MS-B86bl gives ordered Sn0.5Ge0.5 in Pmna (+2% strain applied along the [010] axis) a density of states within about 0.2 eV of the Fermi level of 0.095 states/eV per atom.